Simulation summary

Within GGA-PBEsol, Ba₂WO₅ (Pnma) (+3% axial strain along [001] at fixed cross-section) is found to have a strain energy Es of 6.082 meV/atom and a uniaxial stress (tension positive) of 4.061 GPa.

CaRuO₄ (I4₁/a) ((001)-plane biaxial strain: -1%) was studied in optB88-vdW, where its magnetic moment equals 0.00 μB per atom.

Within r²SCAN, MgBe2SeS2 (Cc) (+2.4% uniaxial strain along [001]) is found to have a strain energy Es of 3.268 meV/atom and a uniaxial stress (tension positive) of 2.446 GPa.

Within DFT-LDA, Cd₂Zr₃O₈ (C2/m) is found to have a formation energy per atom of -2.95 eV/atom.

Within TASK, CsKTe (R3̄m) (remark: doubtful) is found to have a harmonic average of the effective mass of holes over crystal directions of 4.538 m₀.

Rb4OCl2 (I4/mmm) was studied in DD-RSH-CAM, where its calculated Eg (direct) equals 3.738 eV.

Within r²SCAN, SrPt₂GeAl (I4̄m2) is found to have a volume of 20.0 A^3/atom.

PdGa₂S₄ (C2/m) (fixed FeGa₂S₄ cell) was studied in r2SCAN+rVV10 (remark: without LO-TO splitting), where its highest phonon wavenumber at q = 0 (without LO–TO splitting) equals 434 cm^-1.